Within r2SCAN, Zr$_3$PdAl$_3$Ge$_2$ (space group P$\bar{6}$2m) is found to have a 450 nm reflectance of 48 %, a 550 nm reflectance of 51 %, a 633 nm reflectance of 55 % and a 650 nm reflectance of 55 %.
Within r2SCAN, HfTa2AlC2 (space group P63/mmc) is found to have a 450 nm reflectance of 44 %, a 550 nm reflectance of 47 %, a 633 nm reflectance of 54 % and a 650 nm reflectance of 55 %.